Simulation summary

Compound  System  Functional  Remark  Increase in potential energy at t = 37.4 fs [eV]  Increase in potential energy at t = 41.6 fs [eV]  Increase in potential energy at t = 59.2 fs [eV]  Increase in potential energy at t = 67.3 fs [eV]  Increase in potential energy at t = 75.4 fs [eV]  Increase in potential energy at t = 91.6 fs [eV]
pristine (-111) facet of m-HfO2  one impact of a neutral 25 eV Ar atom, off-normal angle 30°, line of incidence missing O at 1.0 Å below the top by 1.97 Å and Hf at 1.5 Å below the top by 0.48 Å, substrate at 0 K, z measured downward from the highest host atom, z < 0 above  r2SCAN molecular dynamics  one trajectory, not a mean  17.48  11.31  4.37  6.04  7.03  7.63